Simulation summary

With PET-OMAD-S (machine-learned potential), we obtain for triclinic Sb4In2SeS7Cl2 (space group P1) a volume of 22 A^3/atom. With r2SCAN+rVV10, we obtain for orthorhombic Zr4RuRh3 (space group Amm2) a density of electronic states g(E) within roughly 0.4 eV on either side of the Fermi level of 0.440 states/eV per atom. With r2SCAN+SOC, we obtain for monoclinic La2PdIn2(010) surface (space group C2/m) (8.0 Å film) a WF of 2.9 eV. With hybrid DFT (HSE06), we obtain for the (001) surface of Cu6Zn5Ge (space group P2/m) (6.4 Å film) a computed Eg of 0.0 eV. With DFT-PBEsol, we obtain for MnP-type VS(010) surface (9.5 Å film) a density of electronic states g(E) within roughly 0.2 eV on either side of the Fermi level of 0.967 states/eV per atom. With DFT (r2SCAN), we obtain for orthorhombic Ti5W (space group Cmmm) a formation energy from the elements of 0.0 eV atom⁻¹. Calculations on orthorhombic ScZr2P(001) surface (space group Cmcm) (12.5 Å film) with DFT (r2SCAN) yield a WF of 3.3 eV. Calculations on a neutral Au-on-Rh antisite in YRhAu2 (space group I4/mmm) (36-atom cell) with DFT-PBEsol yield a density of electronic states g(E) within roughly 0.4 eV on either side of the Fermi level of 0.293 states/eV per atom. Calculations on InAlS2 (space group Ima2) with DFT-PBEsol yield a lowest optical-branch frequency at the BZ center (negative for an imaginary mode) of 17.71 1/cm. With DFT-PBEsol, we obtain for hexagonal AmCl3(10-10) surface (space group P6_3/m) (12.7 Å film) (remark: doubtful) a WF of 6.5 eV. Calculations on Cl at the S position (site 2 of 3) in triclinic Cd6S5Se (space group P1) (1 in 15) with DFT (r2SCAN) yield a cell length a of 5.950 Å, a unit-cell edge length b of 7.298 Å, a unit-cell edge length c of 8.428 Å, a mean dopant-site bond length (CN = 4) of 2.794 Å and an atomic volume change ΔΩ/Ω0 of 1.754 %. With DFT (r2SCAN), we obtain for hexagonal Ti3Co2Al3(10-10) surface (space group P-62m) (11.6 Å film) an average nearest-neighbor distance of 2.479 Å, an extent of the slab's atomic coordinates along the surface normal of 10.38 Å and a min. internuclear distance of 2.316 Å.